First-principles data

GeSiCSn(11-20) (R3m), 5.7 Å thick layer by r²SCAN => density of states within about 0.2 eV of the Fermi level 0.424 states/eV per atom
ordered NiGe0.5Si0.5 (P2_1/m) by GGA-PBEsol => density of states within about 0.2 eV of the Fermi level 0.265 states/eV per atom
NbWMo2 (Cmm2) by GGA-PBE => density of states within about 0.2 eV of the Fermi level 0.484 states/eV per atom, mean Fermi velocity 6.854 10⁵ m/s, shear modulus (Hill average) 109.6 GPa, Young's modulus (Hill average) 286.4 GPa, Poisson's ratio (Hill average) 0.306, longitudinal speed of sound in a polycrystal 5.750 km/s
HfZr2N3 (I4/mmm) by GGA-PBE => density of states within about 0.2 eV of the Fermi level 0.301 states/eV per atom
MgTaN2, (110) film, film thickness ~9 Å, {100}-oriented with respect to the parent cubic axes, Ca in place of the outermost Mg by WC => density of states within about 0.2 eV of the Fermi level 0.305 states/eV per atom
NbSe2 (P6_3/mmc) by r2SCAN+rVV10 => density of states within about 0.2 eV of the Fermi level 0.881 states/eV per atom
NbW2MoSi8(010) (Cmmm), 7.9 Å thick layer by GGA-PBE => density of states within about 0.2 eV of the Fermi level 0.513 states/eV per atom
Hg(11-20) (P6/mmm), 11.2 Å thick layer by GGA-PBE => density of states within about 0.2 eV of the Fermi level 0.175 states/eV per atom
PrCoMnSi2(100) (I-4m2), 4.0 Å thick layer by GGA-PBEsol => density of states within about 0.2 eV of the Fermi level 2.202 states/eV per atom, spin polarisation near the Fermi level 45.88 %, largest spin moment on one atom 3.186 μB
YB6(111) (Pm-3m), 11.8 Å thick layer by r²SCAN => density of states within about 0.2 eV of the Fermi level 0.096 states/eV per atom
VOCl (Pmmn), sheet, 2-layer by PBE+D3(BJ) => density of states within about 0.2 eV of the Fermi level 0.745 states/eV per atom, spin polarisation near the Fermi level 100 %, largest spin moment on one atom 1.881 μB
CuAu-type MgIn by GGA-PBE => density of states within about 0.2 eV of the Fermi level 0.414 states/eV per atom, mean Fermi velocity 12.65 10⁵ m/s
AuIn2Sn2(010) (Fmm2), 9.7 Å thick layer by GGA-PBEsol => density of states within about 0.2 eV of the Fermi level 0.442 states/eV per atom
MoRu(11-20) (P-6m2), 5.5 Å thick layer by GGA-PBE => density of states within about 0.2 eV of the Fermi level 1.189 states/eV per atom
TiNiSi4(101) (P4/mmm), 12.6 Å thick layer by GGA-PBEsol => density of states within about 0.2 eV of the Fermi level 0.499 states/eV per atom
Cr, (111) film, about 7 Å thick, with Mn for the outermost Cr by LDA (remark: doubtful) => density of states within about 0.2 eV of the Fermi level 0.951 states/eV per atom, spin polarisation near the Fermi level 12.32 %, largest spin moment on one atom 2.430 μB
Hf2Ti7(010) (Amm2), 13.6 Å thick layer by GGA-PBE => density of states within about 0.2 eV of the Fermi level 1.342 states/eV per atom
Mg5Pb(10-10) (P-62m), 9.6 Å thick layer by GGA-PBEsol (remark: doubtful) => density of states within about 0.2 eV of the Fermi level 0.463 states/eV per atom
NbSSe (R3m) by LDA => density of states within about 0.2 eV of the Fermi level 0.890 states/eV per atom, mean Fermi velocity 2.316 10⁵ m/s
CaC2-type LuC2 (I4/mmm), (100) surface, 7.0 Å film by r²SCAN => density of states within about 0.2 eV of the Fermi level 0.244 states/eV per atom
AlCu, (100) film, approximately 9 Å thick by LDA => density of states within about 0.2 eV of the Fermi level 0.356 states/eV per atom
FeB-type HfSi by WC => density of states within about 0.2 eV of the Fermi level 0.212 states/eV per atom
rock-salt InTe(001), 9.4 Å thick layer by r2SCAN+SOC => density of states within about 0.2 eV of the Fermi level 0.399 states/eV per atom
AuS, (10-10) film, about 10 Å thick, with Te for the outermost S by GGA-PBEsol => density of states within about 0.2 eV of the Fermi level 0.873 states/eV per atom
Cu, (110) film, ~10 Å thick, outermost Cu replaced by Fe by GGA-PBE (remark: doubtful) => density of states within about 0.2 eV of the Fermi level 0.642 states/eV per atom
SrPbCuO3 (Imm2), (100) surface, 5.3 Å film by GGA-PBEsol => density of states within about 0.2 eV of the Fermi level 0.289 states/eV per atom
TiSi, (100) film, about 11 Å thick, with Hf for the outermost Ti by revPBE (remark: doubtful) => density of states within about 0.2 eV of the Fermi level 0.559 states/eV per atom
rock-salt CdSe(001), 11.5 Å thick layer by LDA (remark: doubtful) => density of states within about 0.2 eV of the Fermi level 0.225 states/eV per atom
OsRuB4 (Pmm2) by vdW-DF => density of states within about 0.2 eV of the Fermi level 0.211 states/eV per atom
In2AlAsSb2 (P3m1) by GGA-PBE => density of states within about 0.2 eV of the Fermi level 0.052 states/eV per atom
ordered Si0.5Sn0.5 (Cm) by r²SCAN (remark: doubtful) => density of states within about 0.2 eV of the Fermi level 0.029 states/eV per atom
ordered Sn0.5Ge0.5(100) (Fmmm), 8.2 Å thick layer by LDA (remark: doubtful) => density of states within about 0.2 eV of the Fermi level 0.510 states/eV per atom